DFT results

compound, theory, remark, migration energy of the Ru–vacancy pair on Rh sites [eV]
Ru diffusion in bulk Rh, DFT (r2SCAN), this method missed its lab check; not relaxed in its magnetic state, 2.12